Au4Mo (C2/m), (010) in-plane biaxial strain of +1% by PBEsol+DMFT → max. long-lived d moment (PM state) 1.604 μ_B, maximum short-time (τ = 0) d-shell moment 2.402 μ_B
Ta2WVTe8 (P3m1), +1.6% biaxial strain in the (0001) plane by PBEsol+DMFT → max. long-lived d moment (PM state) 0.898 μ_B, maximum short-time (τ = 0) d-shell moment 2.061 μ_B, quasiparticle mass enhancement 1.340
MnNi2Sb (P4/mmm), on the lattice of MnNi2As by PBEsol+DMFT → max. long-lived d moment (PM state) 2.754 μ_B, maximum short-time (τ = 0) d-shell moment 3.077 μ_B
Sn3Fe3V2 (Pmmm) by PBEsol+DMFT → max. long-lived d moment (PM state) 1.907 μ_B, maximum short-time (τ = 0) d-shell moment 2.319 μ_B, quasiparticle mass enhancement 3.642
Mn2Co21B6 (Fm-3m), -0.75% biaxial strain in the (001) plane by PBEsol+DMFT → max. long-lived d moment (PM state) 2.919 μ_B, maximum short-time (τ = 0) d-shell moment 3.273 μ_B
MgLa2CoO6 (R-3), +0.8% uniaxial strain along [0001] by PBEsol+DMFT → max. long-lived d moment (PM state) 0.988 μ_B, maximum short-time (τ = 0) d-shell moment 1.534 μ_B
TiPtGe (P21/m), on the lattice of VPtGe by PBEsol+DMFT → max. long-lived d moment (PM state) 0.204 μ_B, maximum short-time (τ = 0) d-shell moment 1.642 μ_B, quasiparticle mass enhancement 1.182
Pt2Co2Fe3Mn3 (P4mm) by PBEsol+DMFT → max. long-lived d moment (PM state) 3.494 μ_B, maximum short-time (τ = 0) d-shell moment 3.670 μ_B